Computed values

Formula & System & Theory & Remark & Gallium 2p core-level binding energy minus its mean value in the film without defects [eV] \\
\hline
amorphous In-Ga oxide (In:Ga = 2:1) & Ga atom (neighbours O at 1.87, 1.91, 1.93, 2.09 and 2.10 Å; nearest metal Ga at 2.95 Å), defect-free, quenched sample 4 & r2SCAN ΔSCF & not checked against measurements; a learned potential made the glass & 0.47 \\